DFT results

Formula	Functional	Remark	Binding energy (positive if they attract) (between neutral defects) [eV]
nearest-neighbor C_S–C_S pair on opposite sides of a free-standing 2H-MoS2 monolayer	rev-vdW-DF2	not checked against measurements	0.40